HfZrNi6 (space group P-6m2) | r2SCAN | total magnetic moment per atom: 0.00 μB/atom
Sr4Ni3O10 (space group Cmce) | r2SCAN | total magnetic moment per atom: 0.00 μB/atom
Al2VO4 (space group P-4m2) | r²SCAN+U | total magnetic moment per atom: 0.00 μB/atom
NaMn5Ir4As (space group P4/nmm) | r2SCAN | total magnetic moment per atom: 0.00 μB/atom
Hg3ZnBeSe5 (space group P1) | r²SCAN+rVV10 | total magnetic moment per atom: 0.00 μB/atom
W8MoCd (space group C2/m) | r2SCAN | total magnetic moment per atom: 0.00 μB/atom
W10Hg3Si16 (space group I4/mmm) | r²SCAN+rVV10 | total magnetic moment per atom: 0.00 μB/atom
Li11Mg2Ga5Al6O24 (space group C2/m) | r²SCAN0 | total magnetic moment per atom: 0.00 μB/atom
DyICl2 (space group C2/m) | optB86b-vdW (remark: 4f moments left out) | total magnetic moment per atom: 0.00 μB/atom
Al4SiC4 (space group Pmmn) | LDA | total magnetic moment per atom: 0.00 μB/atom
Li5Mg2Cd2ZnTe5Br5 (space group Pmn21) | r2SCAN | total magnetic moment per atom: 0.00 μB/atom
Gd3HfO5N (space group Cmc21) | r2SCAN | total magnetic moment per atom: 0.00 μB/atom
1T-ZrSe2 | optB86b-vdW | total magnetic moment per atom: 0.00 μB/atom
Ba2PtSe (space group R-3m) | r2SCAN | total magnetic moment per atom: 0.00 μB/atom
SrBe2N2 (space group I4/mcm) | r2SCAN | total magnetic moment per atom: 0.00 μB/atom
CsK2VSe4 (space group Pnma) | r²SCAN+rVV10 | total magnetic moment per atom: 0.00 μB/atom